Computed values

At the r²SCAN with HSE06 band edges level, a vacant H site (Va_H) in alpha-CaH2 (on the 4c site with fractional coordinates (0.36, 0.25, 0.43)) (remark: further charges may be stable) shows a unpaired electrons (charge +1) of 0.00, a unpaired electrons (charge 0) of 1 and a unpaired electrons (charge -1) of 0.00. At the r²SCAN with HSE06 band edges level, Zr replacing Y (Zr_Y) in BaY4Si5O17 (No. 11) (Wyck. 4f, x/a = 0.35, y/b = 0.66, z/c = 0.02) shows a transition level above valence band (+1/0) of 5.29 eV, a transition level below conduction band (+1/0) of 1.35 eV, a transition level above valence band (0/-1) of 6.43 eV and a transition level below conduction band (0/-1) of 0.21 eV. At the r2SCAN meta-GGA level, the Pb4Zr3TiO12(100) surface (No. 107) (Zr3TiO8-terminated, with Pb4O4 beneath, from the bulk band edges) shows an ionization energy of 5.61 eV. According to r2SCAN meta-GGA, a random alloy of ZnSi0.375Ge0.625N2 (Pna21) has a mean nearest neighbour distances (Si–N) of 1.76 Å and a mean nearest neighbour distances (Ge–N) of 1.85 Å. According to r²SCAN+rVV10, the SnSO4(001) surface (No. 2) (O-terminated, with Sn beneath) has a computed gap at face of 3.76 eV. At the HSE06 hybrid DFT level, the complex formed by Ca replacing Ga and a vacant Ga site (Ca_Ga–Va_Ga) in GaN (remark: Ca_Ga–v_Ga(-4) may not be converged; Ca_Ga–v_Ga can rearrange into a lower defect) shows a binding energy (positive if they attract) (Ca_Ga(-1) + v_Ga(-3) → Ca_Ga–v_Ga(-4)) of -0.92 eV. According to r2SCAN meta-GGA, the (010) surface of Fe3Al2Si3 (P-1) (ending in Si over Al) has an outer atoms move out from slab middle (Si) of -0.16 Å. According to r2SCAN meta-GGA, a random solid solution of BaTi0.476Sn0.524O3 (No. 221) has a volume of 13.5 Å³/atom.